DFT results

gas-phase reaction e + CF₃OH → OH⁺ + CF₃ + 2e, parent molecule: trifluoromethanol by r²SCAN-D4//ωB97X-D3(BJ) → thermochemical onset at 0 K 17.61 eV
gas-phase ion-pair formation e⁻ + ScCl2(SMe) → ScCl2⁺ + SMe⁻ + e⁻ by PBE0-D3(BJ)//ωB97X-D3(BJ) (remark: not checked against measurements) → thermochemical onset at 0 K 9.06 eV
dissociative ionization of gaseous GaI by electron impact to form Ga⁺ + I + 2 e⁻ by ωB97M-V//ωB97X-D3(BJ) (remark: not checked against measurements) → thermochemical onset at 0 K 9.26 eV
gas-phase dissociative electron attachment e⁻ + ZnMe(OSiH3) → Zn(OSiH3)⁻ + CH3 by B2GP-PLYP-D3(BJ)//ωB97X-D3(BJ) (remark: not checked against measurements) → thermochemical onset at 0 K 1.17 eV
gas-phase ion-pair formation e⁻ + As2 → As⁺ + As⁻ + e⁻, parent molecule: diarsenic by ωB97M-V//ωB97X-D3(BJ) (remark: not checked against measurements; an atom's spin-orbit lowering may be too small) → thermochemical onset at 0 K 12.44 eV
the gas-phase dissociative electron attachment e⁻ + SiHBrI → SiHI⁻ + Br by B2GP-PLYP-D3(BJ)//ωB97X-D3(BJ) (remark: not checked against measurements) → thermochemical onset at 0 K 1.23 eV
the gas-phase dissociative electron attachment e⁻ + CH2F2 → CHF2⁻ + H by r²SCAN-D4//ωB97X-D3(BJ) (remark: not checked against measurements) → thermochemical onset at 0 K 3.59 eV
gas-phase dissociative electron attachment e⁻ + Mo(O)MeCl → Mo(O)Me + Cl⁻ by CCSD(T)//ωB97X-D3(BJ) (remark: not checked against measurements; some of this molecule's thresholds have a large triples correction) → thermochemical onset at 0 K 1.13 eV